free-standing (-111) slab of monoclinic (P21/c) HfO2 with 5 cation layers, each surface carrying 2 added H2O per 44 Å² | r2SCAN+rVV10 (remark: not checked against measurements) | interlayer separation Δz between cation planes 1 and 2 (plane 1 at the surface, two-face average) 3.141 angstrom | interlayer separation Δz between cation planes 2 and 3 (plane 1 at the surface, two-face average) 3.149 angstrom